TeSe8 [P1]; SevenNet-l3i5+D3(BJ) (machine-learned potential) (remark: doubtful: it relaxed to a cell whose proportions differ from the given one's by over 8%); E_f 0.0 eV per atom
Ti2CN [R-3m], V_Ti^0 (next to 3 C and 3 N), 32-atom cell; GGA-PBEsol; average outward relaxation of the first-neighbor shell around the defect 0.062 Å; largest atomic shift in the host crystal 0.100 Å
CoSi2, (110) film, about 8 Å thick, with Cu for the outermost Si; LDA (remark: doubtful); workfunction 5.0 eV
6H-zinc sulfide, (10-10) slab, 4.4 Å film; HSE06@PBE; calculated energy gap 1.7 eV; vs experiment: bulk ZnS (6H, P63mc): band gap 3.84 eV